{"compound": "HfO2", "space_group": "Pca21", "system": "Sc on Hf's site next to Si on Hf's site, charge -2, spin 1/2, about C1 symmetry, nucleus: O with 3 Hf at 2.08 to 2.14 Å, 2.65 Å from the atom with the most spin", "method": "r2SCAN on HSE06 geometries", "remark": "the electron may be partly the host's own", "quadrupole coupling eQVzz/h of ¹⁷O [MHz]": -1.31, "net spin on the atom (in its Voronoi cell) [electrons]": 0.048}
{"compound": "alpha-Al2O3", "space_group": "R-3c, rhombohedral", "system": "substitutional rhodium impurity at the aluminum site, charge -3, spin 1/2, about C1 symmetry, nucleus: O with 3 Al at 1.77 to 1.87 Å and 1 Rh at 2.06 Å, 2.06 Å from the atom with the most spin", "method": "r2SCAN on HSE06 geometries", "remark": "this charge is never the stable one", "quadrupole coupling eQVzz/h of ¹⁷O [MHz]": -1.68, "net spin on the atom (in its Voronoi cell) [electrons]": 0.027}
{"compound": "monoclinic ZrO2", "space_group": "P21/c, monoclinic", "system": "substitutional vanadium impurity at the zirconium site, charge -1, spin 1, about C1 symmetry, nucleus: O with 2 Zr at 2.03 to 2.05 Å and 1 V at 2.05 Å, 2.05 Å from the atom with the most spin", "method": "DD-PBE0 on HSE06 geometries", "remark": "the sign means little, as η is near 1", "quadrupole coupling eQVzz/h of ¹⁷O [MHz]": -1.05}
{"compound": "HfZrO4", "space_group": "Pc", "system": "Cr on Hf's site, polar orthorhombic phase, Hf and Zr in alternate (001) planes, charge -1, spin 3/2, about C1 symmetry, nucleus: O with 1 Cr at 2.00 Å, 1 Hf at 2.03 Å and 1 Zr at 2.15 Å, 2.0 Å from the atom with the most spin", "method": "r2SCAN on HSE06 geometries", "remark": "the sign means little, as η is near 1", "quadrupole coupling eQVzz/h of ¹⁷O [MHz]": 2.31}